First-principles data

Within DFT (LDA), a nanosheet of ordered AlSe0.5S0.5 is found to have a calculated VBM–CBM gap of 1.95 eV.
Ti2Ta2NbNi5 (P4/mmm) was studied in DFT-PBE, where its calculated VBM–CBM gap equals 0.00 eV.
InPO4 (P3121) was studied in HSE06@PBE, where its calculated VBM–CBM gap equals 5.00 eV. Experimentally, InPO4 (orthorhombic, Cmcm) has a band gap of 4.5 eV.
Ge2As2Te5 (P-3m1) (uniaxial strain ε = -1% along [11-20]) was studied in HSE06@PBE (remark: doubtful: the step to a band edge, which was taken from another method's bands, may not hold here), where its calculated VBM–CBM gap equals 0.49 eV.
Within DFT-PBEsol, a nanosheet of Sb2S3 is found to have a calculated VBM–CBM gap of 0.63 eV.
Within LAK, ordered Sc0.5Al0.5N (Cm) (uniaxial strain ε = -3% along [001]) is found to have a calculated VBM–CBM gap of 2.71 eV.
MoPt2Si3 (Pmc21) (uniaxial strain ε = +3% along [100]) was studied in DFT (r2SCAN), where its calculated VBM–CBM gap equals 0.00 eV.
ordered W0.5Mo0.5 (Cmme) ((001) biaxial strain, ε = -0.8%) was studied in DFT-PBE, where its calculated VBM–CBM gap equals 0.00 eV.